{"formula": "hydroxylated α-Al₂O₃(0001) slab bearing 15.3 bridging OH per square nanometer of surface", "case": "band of the rock of CH3 bonded to Al (the higher in wavenumber of 2 such; 2 modes per cell) at the reacting site after the step O-SiMe3* + AlMe3 → O-AlMe2* + SiMe4 (earlier: SiMe3(NMe2) binds at O-H and loses NMe2 as HNMe2), computational cell 1.4 nm² in area", "xc": "r2SCAN+rVV10", "remark": "not checked against measurements; the product may have lower forms", "per-cell infrared absorption intensity for light polarized normal to the surface [km/mol]": 17}
{"formula": "reaction W(C6H6)* + O* → W(cyclo[CCHCHCHCHCH])* + OH* on W(110)", "xc": "r2SCAN+rVV10//rev-vdW-DF2", "remark": "the same calculation in rev-vdW-DF2 missed its lab check; an adsorbate's ring lies on the surface, and has nearly left its metal; the barrier may be far too high, as the path may not begin at the reactant's lowest pose", "reaction barrier referenced to the separately adsorbed reactants [eV]": 2.16}